{"compound": "NH3(ads) → NH2(ads) + H(ads) on Mo(110) at an O precoverage of 10.7 nm⁻²", "system": "surface cell area 1.12 nm²", "method": "harmonic transition-state theory on RPBE//rev-vdW-DF2", "remark": "the layer has a lower arrangement that the search missed; the barrier may be too high, as the path starts above the reactants' lowest state; any barrier to entering the layer is left out", "log10 of the reaction probability per collision from the gas (300 °C, if the layer doesn't block it)": -8.2}